Calculated properties

Compound	Case	Method	Remark	Result
reaction Co(EtCp)2* → Co(cyclo[C(CHCH3)CHCHCHCH])(EtCp)* + H* on Si-terminated CoSi2(111) precovered with 6.1 Co per nm²	cell cross-section 1.49 nm^2	optB88-vdW//rev-vdW-DF2	the same calculation in rev-vdW-DF2 missed its lab check on clean surfaces' barriers	activation energy (Ea) relative to the adsorbed reactant state 0.49 eV; transition-state energy relative to the gas-phase reactant -1.60 eV
CH3CHI(a) → CH2CHI(a) + H(a) on the Cu(111) facet	-	RPBE//rev-vdW-DF2	only an estimate, as no saddle converged; further bonds break past the saddle	activation energy (Ea) relative to the adsorbed reactant state 1.56 eV
IrF6(ads) → IrF5(ads) + F(ads) on Ir(211) at an Al precoverage of 3.7 nm⁻²	cell cross-section 1.09 nm^2	RPBE//rev-vdW-DF2	the surface itself rearranges; it may split as it lands; the top lies below the separated reactants or products	activation energy (Ea) relative to the adsorbed reactant state -0.01 eV
the reaction CHNC(CH3)NC* → CH3C(N)NC* + CH* on Al/Ru-terminated RuAl(110)	-	RPBE//rev-vdW-DF2	-	activation energy (Ea) relative to the adsorbed reactant state 1.20 eV
reaction Cu(P(CH3)3)(acac)* → Cu(CH3C(O)CHC(CH2)O)(P(CH3)3)* + H* on Al-terminated θ-CuAl2(001) precovered with 1.6 acac per nm²	1.83 nm² cell, acac: acetylacetonate	optB88-vdW//rev-vdW-DF2	the same calculation in rev-vdW-DF2 missed its lab check on clean surfaces' barriers; the surface itself rearranges; an adsorbed state may be short-lived; it may split as it lands	activation energy (Ea) relative to the adsorbed reactant state 1.72 eV
the reaction Mo((CH3)3CN)2Cl2* → Mo(CH3C(CH2)(CH3)N)((CH3)3CN)Cl2* + H* on Mo(110) precovered with 11.4 H per nm²	1.75 nm² cell	r²SCAN+rVV10//rev-vdW-DF2	the same calculation in rev-vdW-DF2 missed its lab check on clean surfaces' barriers	activation energy (Ea) relative to the adsorbed reactant state 0.85 eV; transition-state energy relative to the gas-phase reactant -3.96 eV; transition-state destabilization relative to the clean surface, both energies referenced to the gas (positive = less stable) 1.43 eV
CH2CH2I(a) → C2H4(a) + I(a) on the Pt(111) facet	-	r²SCAN+rVV10//rev-vdW-DF2	the same calculation in rev-vdW-DF2 missed its lab check	activation energy (Ea) relative to the adsorbed reactant state 0.06 eV
reaction Hf(MeCp)2(CH3)* → Hf(MeCp)2* + CH3* on Hf/N-terminated HfN(100)	-	optB88-vdW//rev-vdW-DF2	the same calculation in rev-vdW-DF2 missed its lab check	activation energy (Ea) relative to the adsorbed reactant state 0.55 eV
adsorbed NH2 → adsorbed NH + adsorbed H on η2-CuAl(001) with Al/Cu termination, lattice axes labelled so that b < c < a	-	RPBE//rev-vdW-DF2	-	activation energy (Ea) relative to the adsorbed reactant state 1.61 eV
the reaction cyclo[C(CH3)(SiI3)CHCHCHCH]* → cyclo[C(CH3)(SiI2)CHCHCHCH]* + I* on Si-terminated HfSi(210) (axes b < c < a)	-	RPBE//rev-vdW-DF2	an adsorbate has partly split; the barrier may be too low, as DFT didn't follow the whole path; it probably has a faster way to split; the top lies below the separated reactants or products	activation energy (Ea) relative to the adsorbed reactant state -0.04 eV
reaction Co(tmeda)(C2H4)Cl* → Co(tmeda)Cl* + C2H4* on Co(0001)	tmeda: tetramethylethylenediamine	optB88-vdW//rev-vdW-DF2	the same calculation in rev-vdW-DF2 missed its lab check; a bond is so stretched that an adsorbate may be little more than its pieces; only an estimate, as no saddle converged	activation energy (Ea) relative to the adsorbed reactant state 0.07 eV
reaction Ni(CO)4* → Ni(CO)3* + CO* on Ni-terminated δ-Ni2Si(100) (axes b < a < c) precovered with 7.6 H per nm²	cell cross-section 1.05 nm^2	RPBE//rev-vdW-DF2	the layer rearranges into a higher form than its reference, and a lower one may exist; an adsorbed state may be short-lived; it may split as it lands; the barrier may be too high, as the path starts above the reactants' lowest state	activation energy (Ea) relative to the adsorbed reactant state 0.55 eV
reaction Ti(CH3CH(CH3)O)4* → Ti(CH3CH(CH3)O)3* + CH3CH(CH3)O* on Si-terminated C54-TiSi2(111) precovered with 8.8 Si per nm²	cell cross-section 1.82 nm^2	RPBE//rev-vdW-DF2	the search may have missed a lower arrangement of the layer; the path may rise further; only an estimate, as no saddle converged; the reactant is unbound in this method, so this means little	activation energy (Ea) relative to the adsorbed reactant state 0.21 eV
N(CH3)2 ligand loss, Al(N(CH3)2)2(C5H5)(ads) → Al(N(CH3)2)(C5H5)(ads) + N(CH3)2(ads), on the Al-terminated Ni2Al3(10-11) surface	-	optB88-vdW//rev-vdW-DF2	the same calculation in rev-vdW-DF2 missed its lab check; an adsorbate's ring lies on the surface, and has nearly left its metal	activation energy (Ea) relative to the adsorbed reactant state 0.95 eV
Si2H6* → SiH3SiH2* + H* reaction on tmm-precovered (2.1 tmm/nm²) RuSi(110) of CsCl type with Ru/Si termination	0.97 nm² cell, tmm: trimethylenemethane	r²SCAN+rVV10//rev-vdW-DF2	the same calculation in rev-vdW-DF2 missed its lab check on clean surfaces' barriers; an adsorbate has partly split; it may split as it lands	activation energy (Ea) relative to the adsorbed reactant state 0.59 eV
(CH3)2NNH2* → CH3N(CH2)NH2* + H* on Ru(0001) precovered with 9.8 CO/nm²	cell cross-section 1.02 nm^2	RPBE//rev-vdW-DF2	the layer rearranges into a higher form than its reference, and a lower one may exist; the reactant is unbound in this method, so this means little	activation energy (Ea) relative to the adsorbed reactant state 0.79 eV